Simulation summary

substitutional Se on the N site (Se_N) in freestanding monolayer h-BN by HSE06 (remark: such sites, shapes and spins missed their lab check) -> net spin magnetic moment (q = +1) 0.0 Bohr magnetons, separation between the Se atom and its closest neighbour, B, for q = +1 2.00 Å, Bader charge on Se (q = +1) -0.91 e, net spin magnetic moment (q = 0) 1 Bohr magnetons, separation between the Se atom and its closest neighbour, B, for q = 0 2.05 Å, Bader charge on Se (q = 0) -0.91 e
an N vacancy near the interface of Al2O3 on GaN(0001), 6.2 Å into the GaN from interface 2, the N face, (000-1), of GaN against Al2O3, at a site bonded to 4 Ga by HSE06 (remark: one site in one model) -> total spin magnetic moment (q = 0) 1 Bohr magnetons, d_min(Ga–Ga) across the vacancy, q = 0 2.88 Å, largest Hirshfeld atomic magnetic moment, on Ga, in charge state 0 0.16 Bohr magnetons